Al<sub>2</sub>GaP<sub>3</sub> (#119), -2% (001) biaxial strain | GFN1-xTB (tight binding) | energy relative to the unstrained cell 5.811 meV/atom | mean in-plane stress, positive in tension -2.210 GPa
AlIrRhTa (#119) | PET-OMAD-S (machine-learned potential) | shear modulus (Hill average) 94.20 GPa | Young's modulus (Hill average) 250.4 GPa | elastic constant C11 314.0 GPa | elastic constant C12 222.2 GPa | elastic constant C13 188.2 GPa | elastic constant C33 372.9 GPa
silicon ditelluride (#72) | r2SCAN+D3(BJ) | lowest optical phonon at the zone centre (negative if imaginary) 44.27 cm⁻¹
ordered Al<sub>0.5</sub>Ga<sub>0.5</sub>Sb (#115) | HSE06 | calculated band gap 1.11 eV
Ba2YAu5S6 (C2/m) | PBEsol | energy of formation -0.95 eV per atom
AsCl<sub>4</sub>Sb<sub>3</sub>Te<sub>4</sub> (#8) | LDA | lowest optical phonon at the zone centre (negative if imaginary) 40.97 cm⁻¹
MoS3 (P63) | PBEsol (remark: without LO-TO splitting) | top optical phonon 482 cm⁻¹
BGaP<sub>2</sub> (#156), +1% uniaxial deformation along [1-100] | MS-PBEl (remark: doubtful: the cell may not be fully relaxed) | energy relative to the unstrained cell 0.679 meV/atom | uniaxial stress, positive in tension 1.636 GPa